DFT results

Ga3SnCN3 in Pm by AM05 (remark: doubtful) => long-wavelength refractive index (mean over directions) 2.680
CuGaSiSe4 in I-4 by DFT (PBEsol) => long-wavelength refractive index (mean over directions) 2.989
SnSiO3 in R-3 by DFT (PBEsol) => long-wavelength refractive index (mean over directions) 2.147, birefringence (extraordinary less ordinary index) 0.008
K2SnGeBr6 in R3, on the lattice of Ag2SnGeBr6 by DFT (r2SCAN) (remark: doubtful) => long-wavelength refractive index (mean over directions) 2.275
CsLaTe2 in P63/mmc by DFT (PBEsol) => long-wavelength refractive index (mean over directions) 2.522
InWN3 in P21/m by DFT (r2SCAN) => long-wavelength refractive index (mean over directions) 2.744
ScGaAlN3 in P63mc by DFT (PBEsol) => long-wavelength refractive index (mean over directions) 2.434, birefringence (extraordinary less ordinary index) -0.014
Al2B4N5Sb in R3 by DFT (PBEsol) => long-wavelength refractive index (mean over directions) 2.578, birefringence (extraordinary less ordinary index) 0.053
Ba4SbI5 in C2/m by DFT (r2SCAN) => long-wavelength refractive index (mean over directions) 1.976
MgSiO3 in C2/m by DFT (PBEsol) => long-wavelength refractive index (mean over directions) 1.724 [measured: MgSiO3 (enstatite): refractive index = 1.66 (at 589 nm, single listed value)]
CaMg2P2O8 in P-3 by DFT (PBEsol) => long-wavelength refractive index (mean over directions) 1.587, birefringence (extraordinary less ordinary index) 0.001
Li2GaO2F in P-3m1 by DFT (PBEsol) => long-wavelength refractive index (mean over directions) 1.770, birefringence (extraordinary less ordinary index) -0.155
BeOsSi in I4mm by DFT (PBEsol) => long-wavelength refractive index (mean over directions) 3.977
half-Heusler TiNiGe by DFT (PBEsol) => long-wavelength refractive index (mean over directions) 4.657, birefringence (extraordinary less ordinary index) 0.000
BeAg2I4 in I-42m by DFT (PBEsol) => long-wavelength refractive index (mean over directions) 2.188, birefringence (extraordinary less ordinary index) 0.005
YAlO3 in R32 by DFT (PBEsol) => long-wavelength refractive index (mean over directions) 1.993, birefringence (extraordinary less ordinary index) -0.080 [measured: YAlO3 (Pnma): refractive index = 1.95 (single crystal, at 370 nm, Ce-activated), size of the birefringence = 0.017 (single crystal, at 589 nm)]
Li2SrTe2 in P-3m1 by DFT (PBEsol) => long-wavelength refractive index (mean over directions) 2.381, birefringence (extraordinary less ordinary index) -0.001
MgZrIrAl in F-43m by DFT (LDA) => long-wavelength refractive index (mean over directions) 4.397, birefringence (extraordinary less ordinary index) 0.000
ZnMoO4 in P21/c by DFT (r2SCAN) => long-wavelength refractive index (mean over directions) 1.521
NaCaSeCl in R3m by DFT (PBEsol) => long-wavelength refractive index (mean over directions) 1.975, birefringence (extraordinary less ordinary index) -0.128
Al3PAs2 in P3m1 by DFT (PBEsol) => long-wavelength refractive index (mean over directions) 3.018, birefringence (extraordinary less ordinary index) -0.002
BaSrAsBr in R3m by DFT (PBEsol) => long-wavelength refractive index (mean over directions) 2.476
CdAs2 in P43212 by DFT (PBEsol) (remark: doubtful) => long-wavelength refractive index (mean over directions) 3.598
CuInGeS4 in I-4 by DFT (r2SCAN) => long-wavelength refractive index (mean over directions) 2.583